First-principles data

formula & symmetry & case & method & remark & result \\
\hline
Sr$_2$Sc$_3$InO$_8$ & Cm & under biaxial strain of +2.25% in the (100) plane, other dimensions fixed & hybrid DFT (HSE06) & without LO-TO splitting & top optical phonon 621 cm⁻¹ \\
ThTlInF6 & P-6 & - & SCAN+rVV10 & - & volume 17 Å³ per atom \\